Computed values

At the r2SCAN level, CaP3 (P-1) shows a calcium phonon band centre of 165 1/cm and a phosphorus phonon band centre of 282 1/cm.